At the HSE06 level, the (100) surface of MgPt5Al2 [I4/mmm] (6.0 Å film) shows a work function of 4.85 eV.